First-principles data

Crystal; Space group; System; Theory; Remark; Result
InGaZnO4; P2/m, no. 10; Al-F pair (Al_Ga–F_i), Ga and Zn ordered in rows, charge 0, spin 1/2, about C1 symmetry, nucleus: Ga with 4 O at 1.83 to 1.87 Å, 1.83 Å from the atom with the most spin; DFT-HSE06; -; "e²qQ/h for ⁶⁹Ga -16.2 MHz; η 0.55; spin-up minus spin-down electron count in the atom's Voronoi cell -0.009 electrons; s-projected spin magnetization within the atom's PAW sphere -0.005 electrons; PAW-sphere p spin population of the atom -0.009 electrons; integrated d spin density inside the atomic PAW sphere 0.002 electrons"
wurtzite GaN; -; Al-vacancy pair (Al_Ga–V_Ga), charge -2, spin 1/2, about C1 symmetry, nucleus: Ga with 4 N at 1.92 to 1.95 Å, 1.93 Å from the atom with the most spin; DD-PBE0 on HSE06 geometries; -; "e²qQ/h for ⁶⁹Ga -14.3 MHz; spin-up minus spin-down electron count in the atom's Voronoi cell -0.002 electrons"
beta-Ga2O3; C2/m, no. 12; P-for-O substitution (P_O), charge 0, spin 1/2, on the O site with 3 Ga at a mean 1.91 Å, about Cs symmetry, nucleus: Ga with 4 O at 1.84 to 1.87 Å, 3.06 Å from the atom with the most spin, mean of 2 alike; DFT-HSE06; this charge is never the stable one; "e²qQ/h for ⁶⁹Ga 18.3 MHz; η 0.44; spin-up minus spin-down electron count in the atom's Voronoi cell 0.010 electrons; s-projected spin magnetization within the atom's PAW sphere -0.002 electrons; PAW-sphere p spin population of the atom -0.002 electrons; integrated d spin density inside the atomic PAW sphere 0.002 electrons"